DFT results

In7NP3As3 (R3m) was studied in r2SCAN, where its cell length a equals 4.153 Å, its c lattice constant equals 71.35 Å, its density equals 5.309 g cm⁻³ and its average nearest-neighbor distance equals 2.498 Å.